Simulation summary

| Formula | Symmetry | System | Functional | Holes' deformation potential [eV] |
|---|---|---|---|---|
| CuAgP4 | P21 | temperature: 600, bands: hse06, carriers: holes, doping: 19 | strained cells' levels (r2SCAN, without spin-orbit coupling) | 2.7 |
| orthorhombic CdMgSb$_{2}$ | P2$_{1}$2$_{1}$2$_{1}$ | temperature: 900, bands: hse06, carriers: holes, doping: 19 | strained cells' levels (r2SCAN, without spin-orbit coupling) | 1.4 |
| monoclinic S$_{2}$TeZn$_{3}$ | Cc | - | strained cells' levels (r2SCAN, without spin-orbit coupling) | 2.0 |
| orthorhombic CdTe$_{2}$ | Pnnm | temperature: 600, bands: hse06, carriers: holes, doping: 19 | strained cells' levels (r2SCAN, without spin-orbit coupling) | 2.5 |
| monoclinic Cu$_{2}$HfSe$_{3}$ | C2/m | temperature: 600, bands: hse06, carriers: holes, doping: 19 | strained cells' levels (r2SCAN, without spin-orbit coupling) | 2.1 |
| Tl4SrTe3 | I4/mcm | temperature: 600, bands: hse06, carriers: holes, doping: 19 | strained cells' levels (r2SCAN, without spin-orbit coupling) | 2.7 |
| K2InGaSn4 | Cc | temperature: 600, bands: hse06, carriers: holes, doping: 19 | strained cells' levels (r2SCAN, without spin-orbit coupling) | 2.7 |
| monoclinic AsIn$_{3}$Se$_{3}$ | Cm | - | strained cells' levels (r2SCAN, without spin-orbit coupling) | 1.7 |
| rhombohedral CaTe$_{2}$Tl$_{2}$ | R-3m | temperature: 600, bands: hse06, carriers: holes, doping: 19 | strained cells' levels (r2SCAN, without spin-orbit coupling) | 2.7 |
| tetragonal Au$_{4}$O$_{5}$W | I4 | temperature: 600, bands: hse06, carriers: holes, doping: 19 | strained cells' levels (r2SCAN, without spin-orbit coupling) | 4.4 |
| Ru2GeSi | P21 | temperature: 600, bands: hse06, carriers: holes, doping: 19 | strained cells' levels (r2SCAN, without spin-orbit coupling) | 1.5 |
| BaSrAuSb | P4/nmm | temperature: 300, bands: hse06, carriers: holes, doping: 19 | strained cells' levels (r2SCAN, without spin-orbit coupling) | 1.0 |
| orthorhombic AgInTe$_{2}$ | Pna2$_{1}$ | temperature: 900, bands: hse06, carriers: holes, doping: 19 | strained cells' levels (r2SCAN, without spin-orbit coupling) | 2.8 |
| Ag2BeGeO4 | I-4 | - | strained cells' levels (r2SCAN, without spin-orbit coupling) | 3.0 |
| tetragonal BeGeN$_{2}$ | P4$_{1}$2$_{1}$2 | - | strained cells' levels (r2SCAN, without spin-orbit coupling) | 1.8 |
| triclinic AsIn$_{3}$Se$_{6}$ | P-1 | - | strained cells' levels (r2SCAN, without spin-orbit coupling) | 1.5 |